Simulation summary

Task: estimate the HSE12 result for the (100) surface of Ir3RhAl4 (space group I4/mmm) (10.6 Å film).
Answer: calculated band gap Eg 0.0 eV

Task: estimate the r2SCAN+D3(BJ) result for a freestanding sheet of Sn2Pt3SeS9 (space group Cm) (2L).
Answer: average nearest-neighbour interatomic distance 2.421 Å, height difference Δz between the highest and lowest atoms 8.646 Å and average layer spacing d_avg 5.613 Å